Computed values

When Cu4Al in P2_13 is calculated with r²SCAN, the mean onsite force constant of the copper atoms is 104 N/m and the mean onsite force constant of the aluminum atoms is 163 N/m.